Computed values

V_O near the SiO₂/4H-SiC interface, polar (0001) and (000-1) faces, 3.1 Å into the amorphous SiO2 from interface 1, the Si face, (0001), of 4H-SiC against SiO2, total charge 0, reaction: Si-Si + HF → Si-F + H-Si by HSE06 (remark: one path at one site in one model; not checked against measurements) -> forward activation energy 0.65 eV, activation energy of the reverse reaction 2.42 eV, total-energy change from initial to final state -1.77 eV